DFT results

Crystal; Symmetry; Method; Remark; Mean atomic volume [A^3/atom]
Ti2Nb5Mo; I4/mmm; PET-MAD-S 1.6 (machine-learned potential); -; 18
K2Li3AgV2O8; P-4; GGA-PBEsol; -; 13
ordered Cs0.5K0.5Te0.5Se0.5; P3m1; GGA-PBEsol; -; 42
delafossite ScAgO2; R-3m; HSE; -; 14
TaNbAu; Ima2; MACE-MPA-0 (machine-learned potential); -; 18
Fe3Co5Pt; Imm2; GGA-PBEsol; -; 11
H2Al2TeSeO10; C2; GGA-PBEsol; -; 11
Pd4CuIn3; P4/mmm; GGA-PBEsol; -; 16
Sc8FeRu3Pd4; I4/mmm; r²SCAN; -; 17
SrAu2In; P63/mmc; r²SCAN; -; 25
RbCdSbBr2Cl4; C2; PET-OMat-S (machine-learned potential); -; 36
V2AlFe5; C222; GGA-PBEsol; doubtful; 11
Pd4NiPt; P1; EAM (force field); -; 14
BeCu2Cl4; I-42m; PET-OMAD-S (machine-learned potential); -; 19
CsCl-type AlY; -; DFT-LDA; -; 22
Pt2AgB; R3m; GGA-PBEsol; -; 14